Calculations on Nb3Be2Ga2Si2 (space group Immm) with r²SCAN yield a mass density of 6.40 g/cm³, an energy relative to the most stable decomposition products of 21 meV/atom, an E_coh of 5.12 eV/atom and a D(EF) of 0.25 per eV per atom.

Calculations on CaRe2N4 (space group Pnnm) with r²SCAN yield a mass density of 9.32 g/cm³, an energy relative to the most stable decomposition products of -121 meV/atom and an E_coh of 5.83 eV/atom.

With r2SCAN+rVV10, we obtain for GeSiSe4 (space group I-4) a mass density of 4.38 g/cm³, an energy relative to the most stable decomposition products of -2 meV/atom and an E_coh of 3.69 eV/atom.

Calculations on MgAl4S7 (space group F-43m) with r²SCAN yield a mass density of 2.10 g/cm³, an energy relative to the most stable decomposition products of 71 meV/atom and an E_coh of 4.33 eV/atom.